First-principles data

orthorhombic Zr3Sn [Cmcm, no. 63], (001) slab, d_slab = 10.3 Å; MGGAC; calculated band-gap energy: 0.00 eV [measured: bulk Zr3Sn (A15, Pm-3n): band gap = 0 eV (a metal, no gap)]